Q: What does DFT-PBEsol give for InPbI$_{3}$ (space group Cmcm)?
A: The formation enthalpy is -0.71 eV per atom.